DFT results

[HISS] fluorine incorporated in place of oxygen in an amorphous Ga-Zn-O network (Ga-to-Zn ratio of 5 to 1), at an O site with original Ga–O bond lengths of 1.87, 1.93 and 1.95 Å, EF at the CBM, referenced to ½F2 and ½O2 (remark: a learned potential made the glass; not checked against measurements; one site in one model): E_form, charge state -1 = -0.22 eV
[r²SCAN] wurtzite ZnO (P63mc, no. 186), H-Mg pair (H(i)–Mg(Zn)), charge +1, Cs symmetry, local vibrational mode: the 3rd highest of 7 found about its light atoms, a bend or wag of H across its bond to O: change in harmonic vibrational frequency on ¹⁸O labelling of one ¹⁶O lying 0.97 Å from the H of the defect = -2.9 1/cm
[r2SCAN-D4//ωB97X-D3(BJ)] gas-phase ion-pair formation e⁻ + TiCl3(NEtMe) → TiCl3⁻ + NEtMe⁺ (rearranged) + e⁻ (remark: not checked against measurements): thermodynamic energy threshold E_thr at 0 K = 6.71 eV
[rev-vdW-DF2] dissociation of adsorbed CHC(CF3)O into adsorbed CC(CF3)O and H on Rh(111) (remark: not checked against measurements): reaction energy relative to isolated adsorbed species, without coadsorbate interactions = -0.05 eV
[r2SCAN ΔSCF on r2SCAN+rVV10 geometries] Si0.5Ge0.5(100)-2×1 with 1 ML of H (one on every dimer atom), C atom (in C5H3F6O2; bonded to 3 F and C; one of 2 alike) of reacted hexafluoroacetylacetone (enol) (turned into C5H3F6O2 (with H from the slab, on Si)), adsorbed at an areal density of 0.82/nm² (remark: its lab check passed, but had no case like this; one random arrangement of the alloy; other products may be lower): C 1s binding energy (referenced to the vacuum level of the adsorbate-free surface, calibrated to one measured line) = 297.02 eV
[rev-vdW-DF2] bare W(110) surface, ordered monolayer of the carboxylic acid C9H18O2 (R-COOH → RCOO* + ½ H2, R = octyl), grafting density 4.04 molecules/nm², 2 per simulation cell (remark: this kind of calculation missed its lab check; such changes were mostly too negative; a carboxylate has bent over, and binds through its carbon too): ΔΦ = -1.55 eV
[ωB97M-V/SMD//B3LYP-D4 with no outer waters] aqueous conversion of [B(H3SiO4)(OH)3]⁻ (tetrahedral, singlet, ligand bound by 1 O, protonated at O ×3) to [B(H2SiO4)(OH)2]⁻ (trigonal planar, singlet, ligand bound by 1 O, protonated at O ×2), balanced by liquid water; ligand, in any protonation state: silicate (remark: not checked against measurements): ΔG⦵ at 25 °C = 4.1 kJ/mol
[r2SCAN+rVV10] otherwise H-saturated 4H-SiC(0001), reaction SiHCl3(g) → SiCl3* + H* (dissociative adsorption) at two neighbouring top atoms (bare Si and bare Si), 0.98 nm² surface cell (remark: this method missed its lab check on barriers; a barrierless path may exist; a spin crossing wasn't calculated; its electronic state is in doubt): Ea from the adsorbed state = 0.08 eV, relative energy of the transition state (zero = separated reactants) = -0.22 eV, activation energy for the back reaction = 2.43 eV, overall kinetic barrier (largest cumulative energy climb between any state and a later one) = 0.08 eV